magnesium manganese molybdenum oxide (MgMn2MoO6) (P-1, triclinic) | r2SCAN+U | ρ: 4.72 g/cm^3 | ΔE vs. competing phases: 64 meV/atom
YBi2SbTe6 (C2/m, monoclinic) | r2SCAN+rVV10 | ρ: 6.67 g/cm^3 | ΔE vs. competing phases: 17 meV/atom | energy of cohesion: 3.30 eV per atom
CON2S2 (C2/c, monoclinic) | r2SCAN+rVV10 | ρ: 2.14 g/cm^3 | ΔE vs. competing phases: 367 meV/atom | energy of cohesion: 4.36 eV per atom
Lu3Fe2Si2As (Cmcm, orthorhombic) | r²SCAN | ρ: 8.98 g/cm^3 | ΔE vs. competing phases: 83 meV/atom | energy of cohesion: 5.09 eV per atom | electronic density of states at the Fermi level N(E_F): 0.31 per eV per atom